Crystal	Space group	System	Functional	Remark	Result	expt.
CoFe	Cmmm	ε = +2.25% along [001], all other strain components zero	LDA	-	DOS within ~0.2 eV of E$_{F}$ 0.967 states/eV per atom; Fermi velocity averaged over the Fermi surface 3.383 10⁵ m/s; near-E$_{F}$ spin polarization -64.85 %; max. atomic spin moment m$_{s}$ 2.570 μ_B; E$_{strained}$ − E$_{unstrained}$ 6.676 meV/atom; axial stress under uniaxial loading (tensile positive) 8.758 GPa	unstrained Fe0.5Co0.5 (alloy): ordered moment 2.9 μB (for Fe, neutron diffraction)
TaZr$_{2}$C$_{2}$N	P3m1	-	LDA	-	DOS within ~0.2 eV of E$_{F}$ 0.304 states/eV per atom	-
Ge$_{3}$C	R3m	-	PBE	-	DOS within ~0.2 eV of E$_{F}$ 0.147 states/eV per atom; Fermi velocity averaged over the Fermi surface 4.097 10⁵ m/s; shear modulus (VRH average) 52.56 GPa; polycrystalline Young's modulus (Hill) 129.8 GPa; second-order elastic constant C$_{11}$ 141.8 GPa; second-order elastic constant C$_{12}$ 53.69 GPa	-
CsCl-type LaZn	Pm$\bar{3}$m	-	AM05	-	DOS within ~0.2 eV of E$_{F}$ 0.966 states/eV per atom; Fermi velocity averaged over the Fermi surface 4.452 10⁵ m/s	-
NiCuAl	I4mm	under biaxial strain of +1% in the (100) plane	SCAN	-	DOS within ~0.2 eV of E$_{F}$ 0.440 states/eV per atom; Fermi velocity averaged over the Fermi surface 6.526 10⁵ m/s	-
CuZn$_{2}$GaSe$_{4}$	R3m	-	rSCAN	-	DOS within ~0.2 eV of E$_{F}$ 0.221 states/eV per atom	-
HfW$_{2}$N$_{3}$	P$\bar{3}$m1	cell parameters taken from HfNb$_{2}$N$_{3}$	LDA	-	DOS within ~0.2 eV of E$_{F}$ 0.460 states/eV per atom	-
TaNbSe$_{8}$	P422	under biaxial strain of +1.6% in the (001) plane	PBEsol	-	DOS within ~0.2 eV of E$_{F}$ 0.262 states/eV per atom; E$_{strained}$ − E$_{unstrained}$ 4.580 meV/atom; ⟨σ$_{∥}$⟩ (tension positive) 2.051 GPa	-
BePbCTe	I2$_{1}$2$_{1}$2$_{1}$	-	PBEsol	-	DOS within ~0.2 eV of E$_{F}$ 0.481 states/eV per atom	-
In4PO4I	C2/m	-	r²SCAN+rVV10	-	DOS within ~0.2 eV of E$_{F}$ 0.256 states/eV per atom	-
Cd$_{2}$AsF	R3m	under an applied pressure of 2 GPa	PBE	doubtful	DOS within ~0.2 eV of E$_{F}$ 0.030 states/eV per atom	-
bcc Bi	-	-	rSCAN	-	DOS within ~0.2 eV of E$_{F}$ 0.638 states/eV per atom; Fermi velocity averaged over the Fermi surface 13.86 10⁵ m/s; energy relative to the R$\bar{3}$m phase 229.5 meV/atom	-
TiVO4	Cmmm	-	PBEsol	-	DOS within ~0.2 eV of E$_{F}$ 0.468 states/eV per atom; near-E$_{F}$ spin polarization 98.19 %; max. atomic spin moment m$_{s}$ 0.909 μ_B	-
VSe$_{2}$	P$\bar{3}$m1	-	r²SCAN+rVV10	not the ground state	DOS within ~0.2 eV of E$_{F}$ 0.478 states/eV per atom; Fermi velocity averaged over the Fermi surface 1.919 10⁵ m/s; near-E$_{F}$ spin polarization 82.28 %; max. atomic spin moment m$_{s}$ 1.329 μ_B	-
MnFe2Si	Fm-3m	+1% uniaxial strain along [111]	PBEsol	-	DOS within ~0.2 eV of E$_{F}$ 0.997 states/eV per atom; Fermi velocity averaged over the Fermi surface 1.335 10⁵ m/s; near-E$_{F}$ spin polarization 98.01 %; max. atomic spin moment m$_{s}$ 2.412 μ_B; E$_{strained}$ − E$_{unstrained}$ 1.441 meV/atom; axial stress under uniaxial loading (tensile positive) 4.343 GPa	-
W$_{4}$BSe	I$\bar{4}$m2	-	PBEsol	-	DOS within ~0.2 eV of E$_{F}$ 0.803 states/eV per atom	-
ZrWTe$_{8}$	P422	under biaxial strain of +2% in the (110) plane	PBEsol	-	DOS within ~0.2 eV of E$_{F}$ 0.292 states/eV per atom; E$_{strained}$ − E$_{unstrained}$ 5.923 meV/atom; ⟨σ$_{∥}$⟩ (tension positive) 1.620 GPa	-
NbZrTiN$_{3}$	P3m1	-	PBEsol	-	DOS within ~0.2 eV of E$_{F}$ 0.394 states/eV per atom	-
NbS$_{2}$	-	two-dimensional (2D) nanosheet	PBE	-	DOS within ~0.2 eV of E$_{F}$ 0.623 states/eV per atom; average in-plane Young's modulus Y$_{2D}$ 85.00 N/m	-
Hf$_{3}$RuN$_{4}$	R$\bar{3}$m	cell parameters taken from Hf$_{3}$NbN$_{4}$	LDA	-	DOS within ~0.2 eV of E$_{F}$ 0.225 states/eV per atom	-
monoclinic WP$_{2}$	-	ε = +1.6% along [010], all other strain components zero	SCAN	-	DOS within ~0.2 eV of E$_{F}$ 0.257 states/eV per atom	-
BiAlO$_{2}$Te	I4mm	-	AM05	-	DOS within ~0.2 eV of E$_{F}$ 0.088 states/eV per atom	-
Ti$_{3}$NiSi$_{4}$	Pm	under biaxial strain of +2.25% in the (001) plane	AM05	-	DOS within ~0.2 eV of E$_{F}$ 0.501 states/eV per atom	-
Y$_{2}$NiAlO$_{6}$	R$\bar{3}$	+2% biaxial strain in (0001), no Poisson relaxation	PBEsol	-	DOS within ~0.2 eV of E$_{F}$ 0.345 states/eV per atom; near-E$_{F}$ spin polarization 100 %; max. atomic spin moment m$_{s}$ 0.755 μ_B; E$_{strained}$ − E$_{unstrained}$ 11.86 meV/atom; ⟨σ$_{∥}$⟩ (tension positive) 9.342 GPa	-
PdPt$_{3}$Ge$_{2}$Si$_{2}$	Pm	-	PBEsol	-	DOS within ~0.2 eV of E$_{F}$ 0.265 states/eV per atom	-
LaY	R3m	under biaxial strain of -1.5% in the (0001) plane	AM05	-	DOS within ~0.2 eV of E$_{F}$ 1.530 states/eV per atom	-
RuAl$_{2}$B$_{6}$	R$\bar{3}$m	-	PBEsol	-	DOS within ~0.2 eV of E$_{F}$ 0.435 states/eV per atom	-
TaAl2	P6222	at 12 GPa	r2SCAN	-	DOS within ~0.2 eV of E$_{F}$ 0.588 states/eV per atom	-
TaVSe$_{5}$	I4mm	-	PBE	-	DOS within ~0.2 eV of E$_{F}$ 0.566 states/eV per atom; near-E$_{F}$ spin polarization 36.59 %; max. atomic spin moment m$_{s}$ 0.929 μ_B	-
CoCu$_{4}$	R$\bar{3}$m	-	AM05	-	DOS within ~0.2 eV of E$_{F}$ 0.599 states/eV per atom; near-E$_{F}$ spin polarization -46.88 %; max. atomic spin moment m$_{s}$ 1.558 μ_B	-
Au2Ge	P63/mmc	-	optB88-vdW	-	DOS within ~0.2 eV of E$_{F}$ 0.281 states/eV per atom	-
MnNi$_{2}$Si	Fm$\bar{3}$m	-	PBEsol	-	DOS within ~0.2 eV of E$_{F}$ 0.686 states/eV per atom; Fermi velocity averaged over the Fermi surface 3.872 10⁵ m/s; near-E$_{F}$ spin polarization -30.22 %; max. atomic spin moment m$_{s}$ 3.200 μ_B	-